- CaLaPt4In2 in P-6m2, (11-20) surface, 9.2 Å film: PBEsol surface energy 1.14 J/m2
- RbCrVCl6 in P312, (11-20) surface, 12.4 Å film: HSE12s (remark: doubtful: it includes the strain energy of another functional's geometry) surface energy 0.35 J/m2
- Fe3Pt2Ni (101) in P4/mmm, tetragonal, 10.3 Å slab: vdW-DF-cx (remark: doubtful: it includes the strain energy of another functional's geometry) surface energy 2.88 J/m2
- BaBi3 (111) in Pm-3m, cubic, 11.7 Å slab: HISS (remark: doubtful: it includes the strain energy of another functional's geometry) surface energy 0.29 J/m2
- SrGa5 (11-20) in P6/mmm, hexagonal, 11.4 Å slab: r²SCAN surface energy 0.66 J/m2
- In3AsS2 in Immm, (010) surface, 11.1 Å film: PET-MAD-S 1.6 (machine-learned potential) surface energy 0.30 J/m2
- HfO2 in P42/nmc, (100) surface, 8.9 Å film: PBEsol (remark: doubtful: the cell's symmetry or starting geometry may have kept it from a lower structure) surface energy 1.63 J/m2
- PtPd2Au (11-20) in R-3m, rhombohedral, 11.1 Å slab: r²SCAN surface energy 1.66 J/m2